- MoOCl* → MoO* + Cl* on O-precovered, Si-terminated Mo₃Si(110) (11.8 O/nm²), supercell area of 1.35 nm²: harmonic transition-state theory on RPBE//rev-vdW-DF2 (remark: the surface itself rearranges; the layer rearranges into a higher form than its reference, and a lower one may exist; the layer has a lower arrangement that the search missed; the barrier may be too high, as the path starts above the reactants' lowest state) log10 of the forward rate constant in s⁻¹ (200 °C) -8.8, log10 of the forward rate constant in s⁻¹ (300 °C) -5.1, log10 of the forward rate constant in s⁻¹ (400 °C) -2.6